Calculated properties

Q: What does r2SCAN with HSE06 band edges give for Sn on the Ge site in α-quartz germanium dioxide (space group No. 152) (best-case growth conditions for incorporation, μ_Sn = -0.33 eV and μ_Ge = 0 eV with the elemental standard states as zero) (remark: not checked against measurements)?
A: The formation energy (charge +2, Fermi level at VBM) is 0.41 eV.